Q: What does HSE06 give for Ge₂SeS (R3m)?
A: The formation energy is -0.16 eV atom⁻¹.

Q: What does r2SCAN+rVV10 give for LiNbO3-type ZnTiO3 (R3c)?
A: The formation energy is -2.69 eV atom⁻¹.
Experimentally, ZnTiO3 (R-3) has a formation enthalpy of -2.681 eV/atom (298 K).